First-principles data

crystal; space group; functional; result
monoclinic ScTiW2C3; Cm; DFT (r2SCAN); "unscreened plasma frequency 4.13 eV; rms band velocity at the Fermi level 4.55 ×10⁵ m/s; λ × ρ0 14.1 ×10⁻¹⁶ Ω m²; plasma frequency along the direction where it is lowest 3.14 eV; maximum plasma frequency 4.57 eV; ρ × λ (best axis) 11.4 ×10⁻¹⁶ Ω m²"
La2Ni4AgSb3; P-4m2; DFT (r2SCAN); "unscreened plasma frequency 3.19 eV; rms band velocity at the Fermi level 4.24 ×10⁵ m/s; λ × ρ0 22.1 ×10⁻¹⁶ Ω m²; plasma frequency along the direction where it is lowest 1.79 eV; maximum plasma frequency 3.70 eV; ρ × λ (best axis) 16.7 ×10⁻¹⁶ Ω m²"
hexagonal TlBi2; P6/mmm; r²SCAN+rVV10; "electric field gradient Vzz at Bi -9.89 ×10²¹ V/m²; electric field gradient asymmetry η at the bismuth nucleus 0.00; abs(CQ) for Bi 101 MHz; Bi NQR frequency ν_NQR (highest line) 16.8 MHz"
orthorhombic YFeAl; Imma; DFT (r2SCAN); K0 82 GPa
orthorhombic La4NiCl5; Immm; r²SCAN+rVV10; formation energy -2.00 eV per atom
orthorhombic CaNi6Sn6; Immm; DFT (r2SCAN); "unscreened plasma frequency 3.14 eV; rms band velocity at the Fermi level 3.17 ×10⁵ m/s; λ × ρ0 17.2 ×10⁻¹⁶ Ω m²; plasma frequency along the direction where it is lowest 2.50 eV; maximum plasma frequency 3.91 eV; ρ × λ (best axis) 11.9 ×10⁻¹⁶ Ω m²"
tetragonal Sc2CoNi; P4/mmm; DFT (r2SCAN); "imaginary part of the interband dielectric function at 0.5 eV 11; imaginary part of the interband dielectric function at 0.75 eV 11; imaginary part of the interband dielectric function at 1 eV 13; imaginary part of the interband dielectric function at 1.25 eV 17; imaginary part of the interband dielectric function at 1.5 eV 16; imaginary part of the interband dielectric function at 2 eV 12"
monoclinic Hf2Zr2C3; C2/m; DFT (r2SCAN); "electric field gradient Vzz at Hf -22.5 ×10²¹ V/m²; electric field gradient asymmetry η at the hafnium nucleus 0.37; abs(CQ) for Hf 1830 MHz; Hf NQR frequency ν_NQR (highest line) 387 MHz; electric field gradient Vzz at Zr 7.77 ×10²¹ V/m²; electric field gradient asymmetry η at the zirconium nucleus 0.08"
orthorhombic Ba2ZnSb2; Ibam; r²SCAN+rVV10; K0 36 GPa
Th2Te3O11; P21/c; DFT (r2SCAN); "theoretical smallest valence-to-conduction band separation at the same k-point 3.35 eV; theoretical electronic band gap Eg with SOC included 3.32 eV"
monoclinic CsAsS2; C2/c; r²SCAN+rVV10 shifted to the HSE06 gap; "nb(589 nm) 1.99; index of refraction at 589 nm along a principal axis tilted 8° from a 2.27; RI at 589 nm (close to the ab-plane normal) 3.06"
tetragonal Tl2GaAlS4; I-4; DFT (r2SCAN); Eg (r2SCAN, no SOC) 2.50 eV
rhombohedral CsNaSn2Br6; R3; r²SCAN + SOC; "energy separation of the spin-split valence bands 5 meV; valence-band spin-splitting coefficient α 0.25 eV Å; SOC-induced conduction-band spin splitting 360 meV; spin-splitting coefficient αCB 1.7 eV Å"
Fr2SeI4; I4/mmm; r²SCAN+rVV10; volume 52.0 Å³ per atom
CuScTeO6; P42nm; DFT (r2SCAN); "theoretical smallest valence-to-conduction band separation at the same k-point 0.79 eV; theoretical electronic band gap Eg with SOC included 0.70 eV"
orthorhombic lithium cobalt phosphate; Pnma; r²SCAN+U; "abs(CQ) for Co 104 MHz; Co NQR frequency ν_NQR (highest line) 21.8 MHz; electric field gradient Vzz at P -1.65 ×10²¹ V/m²; electric field gradient asymmetry η at the phosphorus nucleus 0.39"